DFT results

Formula, Symmetry, Case, Theory, Remark, Formation energy [eV/atom]
InAl2P2As, P6_3mc, -, PBEsol, -, -0.38
Hf2Zr2SiC2, Cmcm, -, HSE06, -, -0.90
HfZr2Co4Si4, Imm2, -, PBEsol, -, -0.91
K4Ag2SbBi, Amm2, -, PBEsol, -, -0.35
SrScPt2Ga2, P-3m1, -, r2SCAN+SOC, doubtful: it includes the strain energy of another functional's geometry, -1.04
1T-cobalt diselenide, -, "two-dimensional crystal, 1-layer-thick film", TM, doubtful: it includes the strain energy of another functional's geometry, -0.26
BaZn2Sb2, P-3m1, -, HSE06, doubtful: it includes the strain energy of another functional's geometry, -0.64
Fe5Pd7, C2/m, -, PBEsol, -, -0.02